DFT results

1. polar orthorhombic (Pca21) Hf0.5Zr0.5O2 with Gd on 6.25% of the cation sites, Ce on 3.12% of the cation sites and compensating vacancies on 1.56% of the O sites, stress-free, one quasi-random Zr15Hf14Gd2CeO63 cell, uniform polarization reversal with oxygen crossing the cation planes, through Pbcm: HSE06 on r2SCAN+rVV10 geometries (remark: not checked against measurements) switching barrier 167.7 meV per formula unit
2. tin-doped ZrO2 in the polar Pca2_1 phase, Sn on 6.25% of cation sites, stress-free, one Zr30Sn2O64 SQS, homogeneous ferroelectric reversal, oxygen shifting across the cation planes via the Pbcm phase: HSE06 on r2SCAN+rVV10 geometries (remark: not checked against measurements) switching barrier 164.3 meV per formula unit
3. GaN (wurtzite), Mg content 4.17% and Zr content 4.17% of cation sites, no applied stress, one quasirandom Ga44Mg2Zr2N48 supercell, lowest-energy route found for polarity inversion of 48 f.u., path unconstrained: DFT (LDA) (remark: not checked against measurements) switching barrier 114.4 meV per formula unit
4. polar orthorhombic (Pca21) Hf0.5Zr0.5O2, (111) film at +1% biaxial strain, one quasi-random Hf16Zr16O64 cell, uniform polarization reversal with the polar and spacer layers swapping roles: r2SCAN+rVV10 (remark: not checked against measurements; another path to the same state is lower) switching barrier 86.4 meV per formula unit
5. HfO2 (polar orthorhombic Pca2₁) doped with Ba on 3.12% of the cation sublattice and charge-balanced by vacancies on 1.56% of O sites, fully relaxed, one Hf31BaO63 SQS, uniform switching through the tetragonal P4_2/nmc structure: DFT-PBEsol (remark: not checked against measurements) switching barrier 77.4 meV per formula unit, energy of the reversed state relative to the start, with the dopants left in place 46.2 meV per formula unit, spontaneous polarization (half the charge switched along c) 49.0 μC/cm²
6. Hf0.5Zr0.5O2 (polar orthorhombic Pca2₁) doped with Pb on 3.12% of the cation sublattice and charge-balanced by vacancies on 1.56% of O sites, fully relaxed, one Zr16Hf15PbO63 SQS, uniform switching through the tetragonal P4_2/nmc structure: DFT-r2SCAN (remark: not checked against measurements) switching barrier 64.1 meV per formula unit, energy of the reversed state relative to the start, with the dopants left in place 40.8 meV per formula unit, spontaneous polarization (half the charge switched along c) 46.5 μC/cm²
7. polar orthorhombic (Pca21) HfO2 with Al on 6.25% of the cation sites, Y on 6.25% of the cation sites and compensating vacancies on 3.12% of the O sites, stress-free, one quasi-random Hf28Al2Y2O62 cell, uniform polarization reversal with oxygen crossing the cation planes, through Pbcm: HSE06 on r2SCAN+rVV10 geometries (remark: not checked against measurements; the polar phase is strongly distorted) switching barrier 187.5 meV per formula unit
8. wurtzite AlN alloyed with In at 41.7% of the cation sites, no applied stress, one quasirandom Al28In20N48 supercell, lowest-energy route found for polarity inversion of 48 f.u., path unconstrained: r2SCAN+rVV10 (remark: not checked against measurements) switching barrier 95.3 meV per formula unit
9. polar o-phase (Pca21) HfO2 containing uncompensated O vacancies at a site concentration of 1.56%, (111) film at 0% biaxial strain, Hf32O63 cell, lowest unconstrained path found for polarization reversal in 32 formula units: r2SCAN+rVV10 (remark: not checked against measurements; a path that begins at a vacancy wasn't tried) switching barrier 56.1 meV per formula unit
10. Gd/Ta co-substituted Pca2₁ HfO2 (Gd on 6.25% of cation sites, Ta on 6.25% of cation sites), stress-free, one Hf28Gd2Ta2O64 SQS, homogeneous ferroelectric reversal, oxygen shifting across the cation planes via the Pbcm phase: DFT-r2SCAN (remark: not checked against measurements) switching barrier 169.7 meV per formula unit, energy of the reversed state relative to the start, with the dopants left in place 0.6 meV per formula unit, spontaneous polarization (half the charge switched along c) 69.2 μC/cm²
11. HfO2 (polar orthorhombic Pca2₁) doped with Ca on 3.12% of the cation sublattice and charge-balanced by vacancies on 1.56% of O sites, ε = +1% (biaxial), (001) film, Hf31CaO63 SQS supercell, uniform P reversal, spacer and polar layers trading places: DFT-PBEsol (remark: not checked against measurements) switching barrier 27.4 meV per formula unit, energy of the reversed state relative to the start, with the dopants left in place 14.7 meV per formula unit, spontaneous polarization (half the charge switched along c) 47.3 μC/cm²
12. cerium-doped Hf0.5Zr0.5O2 in the polar Pca2_1 phase, Ce on 6.25% of cation sites, ε = +1% (biaxial), (001) film, Hf15Zr15Ce2O64 SQS supercell, uniform P reversal, spacer and polar layers trading places: r2SCAN+rVV10 (remark: not checked against measurements) switching barrier 53.2 meV per formula unit, energy of the reversed state relative to the start, with the dopants left in place -0.2 meV per formula unit, spontaneous polarization (half the charge switched along c) 47.8 μC/cm²